bare Mo(110) versus dried amorphous SiO2, with strained, exposed Si and 1.4 free OH per nm², initial uptake of MoCl5 after the inhibitor (dimethylamino)trimethylsilane (100 Pa; a full layer wherever it stays), precursor at 10 Pa by transition-state theory on optB88-vdW//r2SCAN+rVV10 (no better than guessing on published processes) (remark: r2SCAN+rVV10 missed its lab check on sticking probabilities; first steps on ideal surfaces, not a film's selectivity; one patch of a glass that a learned potential made; the slab has a lower form; this approach missed its lab check on selectivity; uptake on Mo(110) may be too high) -> log10 of the uptake rate on Mo(110) over that on dried SiO2 (250 °C) 6.6